Computed values

the aqueous cleavage of the Si-O bond of Si(CH3)(OH)2-OSi(OH)3 (a cluster model of a low-k organosilicate) by H3PO4, 3 further explicit waters, etchant at 1 mol/L, associative path; PBE0-D3(BJ)/SMD//B3LYP-D4 (remark: this method missed its lab check); Gibbs energy barrier at 25 °C (largest rise from the reactants or any minimum reached first): 81.5 kJ/mol; log10 of the Eyring rate per bond in s⁻¹ (25 °C, 1 mol/L of etchant): -1.5
the aqueous cleavage of the Hf-O bond of Hf(OH)3-OTi(OH)3 (a cluster model of doped or mixed HfO2) by F⁻, 3 further explicit waters, etchant at 1 mol/L, a path on which the metal first binds the new group; LC-ωPBE-D3(BJ)/SMD//B3LYP-D4 (remark: this method missed its lab check; the metal has fewer neighbors than in many solids, so may react far more easily than its film; the metal may hold too few waters; ωB97M-V's barriers on metals are below measured ones; forms with a further bridge, which can be much lower, were left out); Gibbs energy barrier at 25 °C (largest rise from the reactants or any minimum reached first): 61.1 kJ/mol; log10 of the Eyring rate per bond in s⁻¹ (25 °C, 1 mol/L of etchant): 2.1
aqueous-phase Si–F hydrolysis of Si(OH)2F-F by H2O, associative pathway in pure water, 3 extra explicit H2O; r²SCAN-D4/SMD//B3LYP-D4 (remark: this method missed its lab check); Gibbs energy barrier at 25 °C (largest rise from the reactants or any minimum reached first): 37.8 kJ/mol; log10 of the Eyring rate per bond in s⁻¹ (25 °C, in pure water): 6.2
aqueous cleavage of the Si-O bond of Si(CH3)3-OSiH3 (a cluster model of a low-k organosilicate) by acetic acid, 3 additional explicit H₂O, etchant at 1 mol L⁻¹, alternative pathway (direct, no adduct) rather than the lowest found; ωB97M-V/C-PCM//B3LYP-D4 (remark: this method missed its lab check); Gibbs energy barrier at 25 °C (largest rise from the reactants or any minimum reached first): 134.8 kJ/mol
aqueous Ge–N bond cleavage by H2O2 (O–O bond intact) in the Ge(OH)3-NH2 cluster model of an oxidized germanium nitride surface, 3 additional explicit H₂O, etchant at 1 mol L⁻¹, associative reaction path; PBE0-D3(BJ)/SMD//B3LYP-D4 (remark: this method missed its lab check); Gibbs energy barrier at 25 °C (largest rise from the reactants or any minimum reached first): 47.2 kJ/mol; log10 of the Eyring rate per bond in s⁻¹ (25 °C, 1 mol/L of etchant): 4.5
the aqueous cleavage of the Si-O bond of Si(OH)3-OSiH3 (a cluster model of SiO2) by acid hydrolysis with H3O⁺, 2 further explicit waters, etchant at 1 mol/L, associative path; LC-ωPBE-D3(BJ)/SMD//B3LYP-D4 (remark: this method missed its lab check; probably too high, as the hydronium must stay beside the bond); Gibbs energy barrier at 25 °C (largest rise from the reactants or any minimum reached first): 82.0 kJ/mol; log10 of the Eyring rate per bond in s⁻¹ (25 °C, 1 mol/L of etchant): -1.6
aqueous cleavage of the Si-O bond of Si(CH(CH3)2)(OH)2-OSiH3 (a cluster model of a low-k film or a silane's monolayer) by HF with H3O⁺, associative reaction path, 1 M etchant as a preformed complex, 3 added explicit waters; r²SCAN-D4/SMD//B3LYP-D4 (remark: this method missed its lab check); Gibbs energy barrier at 25 °C (largest rise from the reactants or any minimum reached first): 64.6 kJ/mol; log10 of the Eyring rate per bond in s⁻¹ (25 °C, 1 mol/L of preassociated etchant): 1.5
aqueous GeH(OH)2-SiH3 + HF reaction (Ge–Si cleavage, SiGe cluster model), 3 additional explicit H₂O, etchant at 1 mol L⁻¹, associative reaction path; LC-ωPBE-D3(BJ)/SMD//B3LYP-D4 (remark: this method missed its lab check; ωB97M-V's barriers for Ge and SiGe are far above those from measured etch rates); Gibbs energy barrier at 25 °C (largest rise from the reactants or any minimum reached first): 169.0 kJ/mol; log10 of the Eyring rate per bond in s⁻¹ (25 °C, 1 mol/L of etchant): -16.8
aqueous cleavage of the Si-O bond of SiF3-OSi(CH3)3 (a cluster model of a silylated oxide or low-k film) by HF with H3O⁺, associative reaction path, 1 M etchant as a preformed complex, 3 added explicit waters; PBE0-D3(BJ)/SMD//B3LYP-D4 (remark: this method missed its lab check); Gibbs energy barrier at 25 °C (largest rise from the reactants or any minimum reached first): 59.9 kJ/mol; log10 of the Eyring rate per bond in s⁻¹ (25 °C, 1 mol/L of preassociated etchant): 2.3
the aqueous cleavage of the Si-Si bond of SiH2(OH)-SiH2OH (a cluster model of silicon) by F⁻, 3 further explicit waters, etchant at 1 mol/L, an alternative to the lowest path found, associative path; ωB97M-V/SMD//B3LYP-D4 (remark: this method missed its lab check); Gibbs energy barrier at 25 °C (largest rise from the reactants or any minimum reached first): 66.1 kJ/mol
aqueous cleavage of the Si-O bond of Si(CH3)2-O in the ring Si(CH3)2O(SiH2O)2 (a cluster model of a low-k organosilicate) by water (helped by H3PO4), 1 M etchant, +3 explicit H2O, direct reaction, no adduct formed; PBE0-D3(BJ)/SMD//B3LYP-D4 (remark: this method missed its lab check); Gibbs energy barrier at 25 °C (largest rise from the reactants or any minimum reached first): 93.1 kJ/mol; log10 of the Eyring rate per bond in s⁻¹ (25 °C, 1 mol/L of etchant): -3.5
HF2⁻-induced Ge–Ge cleavage of GeF3-GeH3 in water (cluster model for Ge), 3 extra explicit H2O, [etchant] = 1 M, associative alternative to the lowest pathway found; ωB97M-V/SMD//B3LYP-D4 (remark: this method missed its lab check; rough, as a constrained structure stands in for a saddle; ωB97M-V's barriers for Ge and SiGe are far above those from measured etch rates); Gibbs energy barrier at 25 °C (largest rise from the reactants or any minimum reached first): 140.4 kJ/mol